First-principles data

## Sb2O3 (diantimony trioxide) [P21/c, #14]
DFT-r2SCAN results
ρ_calc: 5.11 g/cc
formation energy ΔE_cp relative to the most competing phases: 48 meV atom⁻¹
cohesion energy: 4.08 eV/atom
expt.: Sb2O3 (phase not stated): density = 5.7 g/cm³ (powder, relative density of pigment), cohesive energy = 4.14 eV per atom (heats of formation)

## Mn3O2S [Cc]
DFT-PBE results
ρ_calc: 4.33 g/cc
cohesion energy: 4.62 eV/atom

## MoMnSr2O6 [R-3, #148]
DFT-r2SCAN results
ρ_calc: 5.53 g/cc
formation energy ΔE_cp relative to the most competing phases: 0 meV atom⁻¹
cohesion energy: 5.63 eV/atom
expt.: MoMnSr2O6 ((NH4)3FeF6 type, Fm-3m): density = 5.516 g/cm³ (X-ray density)

## IrLuB4 [Cmmm, #65]
DFT-r2SCAN results
ρ_calc: 11.43 g/cc
formation energy ΔE_cp relative to the most competing phases: -53 meV atom⁻¹
cohesion energy: 6.69 eV/atom
D(E_F): 0.16 per eV per atom